Simulation summary

Task: estimate the PBEsol result for hexagonal Li3P (P63/mmc) (-2% biaxial strain in the (0001) plane) (remark: doubtful).
Answer: unit-cell parameter c 7.517 Å, average nearest-neighbor distance ⟨d_NN⟩ 2.429 Å and distance from P to its farthest first-shell neighbor 2.681 Å
In the lab, unstrained Li3P (Na3As type, P63/mmc) shows a = 4.273, c = 7.594 Å.

Task: estimate the r²SCAN result for NaAsCO (R3m) (remark: doubtful).
Answer: unit-cell parameter c 15.82 Å

Q: What does PBEsol give for lonsdaleite Si (uniaxially strained by +1.6% along [11-20])?
A: The unit-cell parameter c is 6.313 Å, the crystal density is 2.304 g/cm^3, the average nearest-neighbor distance ⟨d_NN⟩ is 2.349 Å, the distance from silicon to the closest atom in its first coordination shell is 2.349 Å, the distance from Si to its farthest first-shell neighbor is 2.368 Å and the average strain perpendicular to the loading direction is -0.318 %.
In the lab, unstrained Si (Fd-3m) shows a density of 2.33 g/cm³ (bulk). In the lab, unstrained Si (δ-Si, α-La type, P63/mmc) shows a = 3.8, c = 6.28 Å (decompressed from β-Si).

Task: estimate the PBEsol result for B2AsSb (P-4m2) (+1% biaxial strain parallel to (100)).
Answer: unit-cell parameter c 5.071 Å, crystal density 5.681 g/cm^3, average nearest-neighbor distance ⟨d_NN⟩ 2.150 Å, distance from antimony to the closest atom in its first coordination shell 2.235 Å, distance from Sb to its farthest first-shell neighbor 2.245 Å and ε_⊥ (normal to the (100) plane) -0.307 %